When Ta solutes at the symmetric Σ11 (113)[1-10] tilt boundary in fcc Rh (boundary loaded with 1.19 solute atoms per nm²) is calculated with RPBE (remark: the same calculation in r2SCAN missed its lab check; the solute's site lies off the boundary plane), the minimum segregation energy over all sites, relative to the most stable bulk Rh site (negative if bound) is -0.02 eV.